Calculations on a free-standing (101) slab of polar orthorhombic (Pca21) ZrO₂ with 12 cation layers (polar axis c, with 1 × (F⁻ added on the positive face and O replaced by F on the negative face) per 37 Å² cell) with one-shot HSE06 on r²SCAN+rVV10 orbitals and geometries (remark: not checked against measurements; the k-mesh can miss a band edge) yield an electron affinity (EA) based on the bulk conduction band edge, on the face with positive polarisation charge of 1.98 eV and an electron affinity E_vac − E_C (bulk E_C, surface with negative bound polarization charge) of 2.52 eV.
With r²SCAN+rVV10, we obtain for a slab model of the monoclinic HfO₂ (1̄01) surface (P21/c, free-standing, 8 cation layers) (at +1.5% biaxial strain, bare) (remark: not checked against measurements; the k-mesh can miss a band edge) an EA (bulk band edge, mean of both faces) of 1.98 eV.